First-principles data

Q: What does GGA-PBE give for In2AlScO6 (space group No. 146) (remark: doubtful: it includes the strain energy of another functional's geometry)?
A: The formation energy referenced to the R3 phases of ScIn3O6 and ScAl3O6 is 24.34 meV/atom.